First-principles data

SnMoS4 in Cm | HSE06 (remark: doubtful: it includes the strain energy of another functional's geometry) | formation energy -0.29 eV per atom
MgThI6 in P-31m | LDA | orientationally averaged effective hole mass (harmonic average) 0.962 m_0
tetragonal Ti₄Zn in I4/mmm, #139, under biaxial strain of -2.4% in the (100) plane | r2SCAN | softest optical mode frequency at q = 0 (negative if unstable) 123.7 cm-1
orthorhombic ZrPb₃O₈ in C222, #21 | r2SCAN (remark: doubtful: the cell and its end members may not have kept one structure) | energy relative to the composition-weighted average of PbO₂ and ZrO₂ in their I41/amd forms 16.42 meV atom⁻¹
monoclinic Zr₃Pt₆Fe₂Co in C2/m, #12 | PBEsol | density of states within about 0.4 eV of the Fermi energy 0.614 states/eV per atom | near-E_F spin polarization -76.63 % | G_Hill 114.7 GPa | Young's modulus (Voigt–Reuss–Hill average) 293.9 GPa | maximum spin magnetic moment on a single atom 2.144 μB | VRH Poisson's ratio 0.281
monoclinic Co₃IrPt₈ in C2/m, #12 | AM05 | density of states within about 0.4 eV of the Fermi energy 1.199 states/eV per atom | near-E_F spin polarization -30.74 % | maximum spin magnetic moment on a single atom 1.965 μB
cubic Ba₂CaH₆ in Fm3̄m, #225 | HSE06 | softest optical mode frequency at q = 0 (negative if unstable) -331.0 cm-1
tetragonal AgCuMgSnTe₄ in I4̄, #82, -2% axial strain in the [001] direction | r2SCAN | softest optical mode frequency at q = 0 (negative if unstable) 37.03 cm-1
rhombohedral Nb₂V₃Al in R3̄m, #166 | HSE06 | softest optical mode frequency at q = 0 (negative if unstable) 146.3 cm-1
monoclinic MoTlOCl₄ in C2, #5 | r2SCAN+rVV10 | cell length a 11.80 Å | b 4.043 Å | unit-cell parameter c 7.333 Å | volumetric mass density 4.617 g/cm3 | average distance from each atom to its closest neighbor 2.287 Å | β angle of the conventional unit cell 109.6 °
orthorhombic Ba₂CuO₃ in Immm, #71, +1% strain along [001], no Poisson relaxation | r2SCAN+rVV10 | density of states within about 0.2 eV of the Fermi energy 0.115 states/eV per atom | strain energy per atom 0.884 meV atom⁻¹ | applied uniaxial stress (σ > 0 for tension) 1.661 GPa
tetragonal CaVNiAs₂ in I4̄m2, #119 | PBEsol | V/N 17.6 Å³ per atom